Simulation summary

With HSE06, we obtain for orthorhombic ordered SnMgTe0.75Se1.25 (Cmm2, orthorhombic) a calculated direct gap E_g,dir of 1.358 eV.